| formula | symmetry | system | theory | work function φ [eV] |
|---|---|---|---|---|
| Hf2ZrCN | R3m | (11-20) surface, 4.9 Å film | DFT-PBEsol | 3.50 |
| Hf (hafnium) | - | (11-20) film, about 10 Å thick, with scandium in place of the outermost hafnium | DFT-PBE | 3.01 |